reaction Ni(tmeda)Cl2* → Ni(CH3N(CH3)CH2CHN(CH3)CH3)Cl2* + H* on Al/Ni-terminated NiAl(110) precovered with 11.0 H per nm², 1.64 nm² cell, tmeda: tetramethylethylenediamine / rev-vdW-DF2 (remark: this method missed its lab check on clean surfaces' barriers; the surface itself rearranges) / reaction barrier measured from the adsorbed reactant: 2.70 eV / energy of the activated complex relative to the reactant in the gas phase: 0.90 eV / ΔETS relative to the clean surface (gas-phase reference for both): 0.35 eV
loss of one H atom from adsorbed CH3C(O)CHC(CH2)O to the Rh(100) surface, leaving CH2C(O)CHC(CH2)O* and H* / r2SCAN+rVV10//rev-vdW-DF2 (remark: the same calculation in rev-vdW-DF2 missed its lab check) / reaction barrier measured from the adsorbed reactant: 0.20 eV
the reaction chd* → cyclo[CH2CHCHCHCHCH]* + H* on Ir(111) precovered with 6.8 Cl per nm², 1.03 nm² cell, chd: 1,3-cyclohexadiene / RPBE//rev-vdW-DF2 (remark: the barrier may be too high, as the path starts above the reactants' lowest state; the layer rearranges into a higher form than its reference, and a lower one may exist; the reactant is unbound in this method, so this means little) / reaction barrier measured from the adsorbed reactant: 0.73 eV
reaction Ti(CH3NCH2)(N(CH3)2)Cl2* → Ti(N(CH3)2)Cl2* + CH3NCH2* on Si/Ti-terminated Ti5Si3(0001) / rev-vdW-DF2 (remark: this method missed its lab check; the program warned about an electronic state) / reaction barrier measured from the adsorbed reactant: 0.08 eV